Computed values

Within HSE06 ΔSCF on r2SCAN geometries, a defect pair of a Zr vacancy and a P atom occupying a Si lattice site in zircon-type ZrSiO4 (charge -3, atom: P with 4 O at 1.50 to 1.58 Å, part of the defect) (remark: such values missed their lab check, which had only other elements) is found to have a core-level P 2p binding-energy shift (relative to P on Si's site at charge +1) of -1.65 eV.

A Mo atom occupying a Ga lattice site in cubic GaP (charge -1, atom: P with 1 Mo at 2.34 Å and 3 Ga at 2.36 Å, 2.3 Å from the defect) was studied in PBEsol ΔSCF on r2SCAN geometries (remark: such values missed their lab check, which had only other elements; one k-point can split like atoms by about 0.3 eV), where its core-level P 2p binding-energy shift (relative to the perfect crystal) equals -0.51 eV.

Within PBEsol ΔSCF on r2SCAN geometries, a defect pair of a P atom occupying a Ge lattice site and a N atom occupying an O lattice site in hexagonal GeO2 (charge 0, atom: P with 1 N at 1.54 Å and 3 O at 1.58 to 1.59 Å, part of the defect) (remark: such values missed their lab check, which had only other elements) is found to have a core-level P 2p binding-energy shift (relative to P on Ge's site at charge +1) of -1.95 eV.

Within HSE06 ΔSCF on r2SCAN geometries, a defect pair of interstitial H and a B atom occupying an In lattice site in ZB InP (charge +1, atom: P with 1 B at 1.96 Å and 3 In at 2.64 to 2.66 Å, 2.0 Å from the defect) (remark: such values missed their lab check, which had only other elements; one k-point can split like atoms by about 0.3 eV) is found to have a core-level P 2p binding-energy shift (relative to the perfect crystal) of 0.75 eV.

Within PBEsol ΔSCF on r2SCAN geometries, a defect pair of a Si vacancy and a P atom occupying a Si lattice site in zircon-type HfSiO4 (charge -3, atom: P with 4 O at 1.53 to 1.54 Å, part of the defect) (remark: such values missed their lab check, which had only other elements) is found to have a core-level P 2p binding-energy shift (relative to P on Si's site at charge +1) of -1.00 eV.